First-principles data

Within GGA-PBE, Sb replacing Si (5-fold site) in CaIn2Si2 [P2] (1 in every 12 substituted) (remark: doubtful: it includes the strain energy of another functional's geometry) is found to have a substitution energy of -0.6 eV.
Within GGA-PBEsol, Sn replacing Ga (site 3 of 6) in Ga3AsSb2 [Pm] (1 in every 12 substituted) (remark: doubtful) is found to have a substitution energy of 0.7 eV.
B replacing Si in β-MoSi2 [P6_222] (1 in every 18 substituted) was studied in GGA-PBEsol, where its substitution energy equals 1.3 eV.
Sb replacing Pb in rock-salt PbSe (1 in every 16 substituted) was studied in MACE-MPA-0 (machine-learned potential), where its substitution energy equals 0.9 eV.
In replacing Si (site 1 of 3) in SnSiGe2 [Pm] (1 in every 6 substituted) was studied in PET-OMAD-S (machine-learned potential), where its substitution energy equals 0.4 eV.
Within GGA-PBE, Se replacing P in zinc-blende InP (1 in every 16 substituted) is found to have a substitution energy of 0.2 eV.
Cl replacing S (site 3 of 3) in SnSSe [P3m1] (1 in every 12 substituted) was studied in PBE+D3(BJ), where its substitution energy equals -0.4 eV.
Zn replacing Ga in ScInGa2O6 [P-3m1] (1 in every 6 substituted) was studied in LDA (remark: doubtful: it includes the strain energy of another functional's geometry), where its substitution energy equals 2.8 eV.
P replacing Ge in Si4Ge3C [P-43m] (1 in every 12 substituted) was studied in LDA (remark: doubtful: it includes the strain energy of another functional's geometry), where its substitution energy equals -0.4 eV.
Within GGA-PBEsol, Cl replacing S in vaesite (NiS2) (1 in every 16 substituted) is found to have a substitution energy of 0.5 eV.
Within r²SCAN, Al replacing Ga in InCuGa2O4 [P-6m2] (1 in every 8 substituted) (remark: doubtful: it includes the strain energy of another functional's geometry) is found to have a substitution energy of -2.8 eV.
Within GGA-PBEsol, Ge replacing Sb in Au5Sb [R32] (1 in every 4 substituted) (remark: doubtful) is found to have a substitution energy of -0.1 eV.